Computed values

At the r²SCAN+rVV10, from the Fermi surface level, NiV2Se4 [C2/m] shows an average plasma frequency ω_p of 0.34 eV.

At the r²SCAN, from the Fermi surface level, A15 AuZr3 [No. 223] shows an average plasma frequency ω_p of 3.67 eV.

According to r²SCAN, from the Fermi surface, RbSrNb2O6 [P4/mmm] has an average plasma frequency ω_p of 3.66 eV.

According to r²SCAN, from the Fermi surface, FeSi-type AlPd has an average plasma frequency ω_p of 4.18 eV.

According to r²SCAN, from the Fermi surface, hexagonal SnRh2As [No. 187] has an average plasma frequency ω_p of 6.26 eV.

At the r²SCAN, from the Fermi surface level, tetragonal Mn2PrSi2 [No. 139] shows an average plasma frequency ω_p of 2.47 eV.

At the r²SCAN+rVV10, from the Fermi surface level, trigonal Sn2InTe3 [No. 164] shows an average plasma frequency ω_p of 3.85 eV.

At the r²SCAN, from the Fermi surface level, monoclinic In3TlMg6 [No. 11] shows an average plasma frequency ω_p of 6.42 eV.

According to r²SCAN, from the Fermi surface, SrAg4Cd [P-6m2] has an average plasma frequency ω_p of 6.15 eV.

According to r²SCAN, from the Fermi surface, trigonal Hf4CN [No. 164] has an average plasma frequency ω_p of 3.65 eV.

According to r²SCAN+rVV10, from the Fermi surface, orthorhombic Sc5As4Te [No. 71] has an average plasma frequency ω_p of 3.10 eV.

According to r²SCAN+rVV10, from the Fermi surface, Hf3AlN [Cmcm] has an average plasma frequency ω_p of 3.96 eV.

According to r²SCAN, from the Fermi surface, trigonal Zr3HfC2 [No. 164] has an average plasma frequency ω_p of 2.79 eV.

According to r²SCAN+rVV10, from the Fermi surface, tetragonal PdTeI [No. 131] has an average plasma frequency ω_p of 4.02 eV.

According to r²SCAN+rVV10, from the Fermi surface, rhombohedral AgAsSe2 [No. 166] has an average plasma frequency ω_p of 0.35 eV.

At the r²SCAN+rVV10, from the Fermi surface level, orthorhombic Bi2Ca5Sb2 [No. 64] shows an average plasma frequency ω_p of 0.89 eV.